First-principles data

[HSE06+D3(BJ)] HfV3S5Te3 in P3m1, #156: magnetic moment = 0.27 μB/atom